the reaction Ti(N(CH3)2)(NH3)(Cp)* → Ti(HN(CH3)2)(NH2)(Cp)* on N/Ti-terminated TiN(100) | optB88-vdW//rev-vdW-DF2 (remark: the same calculation in rev-vdW-DF2 missed its lab check; further bonds break past the saddle) | activation barrier relative to the adsorbed reactant 1.06 eV
amorphous multicomponent oxide with In, Ga and Zn cations in a mole ratio of 5:1:6, O atom (bonded to 1 In and 2 Zn; 3.80 Å from the defect) at interstitial H (charge -1; as H on metal; nearest metals Zn at 1.6 Å, In at 2.0 Å, Zn at 3.0 Å, Ga at 3.1 Å and Zn at 3.2 Å) | r²SCAN (remark: such values missed their lab check; a learned potential made the glass; usually not the lowest form at this charge) | ¹⁷O C_Q -3.35 MHz | EFG tensor asymmetry 0.86
Ta<sub>3</sub>B<sub>2</sub> (P4/mbm) | r²SCAN + spin-orbit coupling (remark: not checked against measurements) | (ρ₀λ)_a, constant mean free path 18.8 ×10⁻¹⁶ Ω m² | c-axis ρ₀λ figure of merit in the constant-mean-free-path approximation 11.5 ×10⁻¹⁶ Ω m² | directionally averaged resistivity–mean free path product, constant-λ approximation 15.5 ×10⁻¹⁶ Ω m²
amorphous Si3N4 with 4.3 NH2 and 4.3 NH per nm², reaction N-H* + HfI4 → N-HfI3* + HI, 1.16 nm² cell, gas at 10 Pa | transition-state theory on r²SCAN+rVV10 (remark: this method missed its lab check on sticking probabilities; includes a surface proton's move; its edge-sharing tetrahedra may be unusually reactive; one patch of a glass that a learned potential made; other bonds change too; the adsorbed by-product has given its proton to another atom; the slab has a lower form) | log10 of the net turnover frequency in s⁻¹ at 150 °C, neglecting competing reactions 0.8 | log10 of the net turnover frequency in s⁻¹ at 250 °C, neglecting competing reactions 2.8 | log10 of the net turnover frequency in s⁻¹ at 350 °C, neglecting competing reactions 3.8 | log10 of the net turnover frequency in s⁻¹ at 450 °C, neglecting competing reactions 3.9